## C-type O3Y2, aluminum dopant on an yttrium site, on the Y site with 6 O neighbours at a mean 2.28 Å, net spin 2 μB at charge +2 and 1 μB at charge +1
DD-r2SCAN results
remark: the host also self-traps holes; such barriers missed their lab check, and real ones can be far lower
Marcus capture barrier (hole capture at charge +1): 0.00 eV

## beta-Ga2O3 [C2/m], rhodium dopant on a gallium site, on the Ga site with 6 O neighbours at a mean 2.00 Å, net spin 1 μB at charge +1 and 0 μB at charge 0
r²SCAN results
remark: the host also self-traps holes; such barriers missed their lab check, and real ones can be far lower
Marcus capture barrier (hole capture at charge 0): 0.03 eV

## zinc-blende CdTe [F-43m], tantalum dopant on a cadmium site, net spin 0 μB at charge +3 and 1 μB at charge +2
HSE06 results
remark: such barriers missed their lab check, and real ones can be far lower
Marcus capture barrier (electron capture at charge +3): 0.92 eV
classical capture barrier from the configuration-coordinate curves (hole capture at charge +2): 0.00 eV
Marcus capture barrier (hole capture at charge +2): 0.01 eV

## rutile O2Sn [P42/mnm], oxygen self-interstitial, net spin 1 μB at charge +1 and 0 μB at charge 0
r²SCAN results
remark: one charge would lose its carrier to a band; from an extrapolated curve; such barriers missed their lab check, and real ones can be far lower
Marcus capture barrier (electron capture at charge +1): 0.04 eV
classical capture barrier from the configuration-coordinate curves (hole capture at charge 0): 0.33 eV
Marcus capture barrier (hole capture at charge 0): 0.34 eV

## rutile GeO2 [P42/mnm], yttrium dopant on a germanium site, net spin 1 μB at charge 0 and 0 μB at charge -1
DD-r2SCAN results
remark: the carrier changes its orbital on the way; from an extrapolated curve; such barriers missed their lab check, and real ones can be far lower
Marcus capture barrier (electron capture at charge 0): 1.16 eV
classical capture barrier from the configuration-coordinate curves (hole capture at charge -1): 0.02 eV
Marcus capture barrier (hole capture at charge -1): 0.03 eV

## cubic AsGa, nitrogen–vacancy complex (N_{As}–V_{As}), net spin 0 μB at charge +1 and 1 μB at charge 0
r²SCAN results
remark: one charge is never the lowest (negative U); the carrier changes its orbital on the way; such barriers missed their lab check, and real ones can be far lower
Marcus capture barrier (electron capture at charge +1): 0.00 eV
classical capture barrier from the configuration-coordinate curves (hole capture at charge 0): 0.01 eV
Marcus capture barrier (hole capture at charge 0): 0.00 eV

## HfSiO4 [I41/amd], B on Si's site, net spin 2 μB at charge +1 and 1 μB at charge 0
DD-r2SCAN results
remark: the same atoms are lower as another defect; the carrier changes its orbital on the way; such barriers missed their lab check, and real ones can be far lower
Marcus capture barrier (hole capture at charge 0): 0.00 eV

## wurtzite GaN [P63mc], Be on Ga's site next to a vacancy of Ga, net spin 2 μB at charge 0 and 3 μB at charge -1
HISS results
remark: the same atoms are lower as another defect; may be a broken-symmetry spin state; the spin is unsure; the carrier's state changes on the way, so the curve is extrapolated; the carrier changes its orbital on the way; such barriers missed their lab check, and real ones can be far lower
Marcus capture barrier (electron capture at charge 0): 1.14 eV